4H-SiC (#186), Ni_C center, 4H, C k site, +2 charge state, off-center Ni, resembling a vacancy–interstitial pair, free-carrier scattering neglected, defect concentration 1×10²⁰ cm⁻³; HSE06 (partly with r²SCAN force constants) + T-matrix and Boltzmann transport (remark: the same calculation in r2SCAN missed its lab check on dopants that give free carriers; the defect's scattering is probably a little low; from a small supercell, whose images affect the defect strongly); average phonon-defect scattering rate at 2 THz: 1.2 ns⁻¹; average phonon-defect scattering rate at 3 THz: 40 ns⁻¹; average phonon-defect scattering rate at 4 THz: 98 ns⁻¹; average phonon-defect scattering rate at 6 THz: 210 ns⁻¹; average phonon-defect scattering rate at 8 THz: 160 ns⁻¹; average phonon-defect scattering rate at 12 THz: 160 ns⁻¹